Calculations on a tin atom occupying a tantalum lattice site (SnTa) in CuAl2-type Ta₂Ni (space group I4/mcm) (site fraction 1/16) with r2SCAN yield a density of states within about 0.4 eV of the Fermi energy of 0.822 states/eV per atom.